DFT results

| Compound | Case | Functional | Mean length of its Hf-O bonds to the surface (before the kick) [Å] | Bader charge of the kicked Hf (before the kick) [e] | Mean Bader charge of the O bonded to it (before the kick) [e] |
|---|---|---|---|---|---|
| hydroxylated monoclinic HfO2(001), 7.6 bridging OH groups per square nanometre | recoil ejection of Hf from the surface, kick along the outward normal to the Hf atom, which has 6 Hf-O bonds to the surface and lies 1.70 Å below the highest atom, 1.06 nm² cell at 0 K | r²SCAN | 2.09 | 2.59 | -1.31 |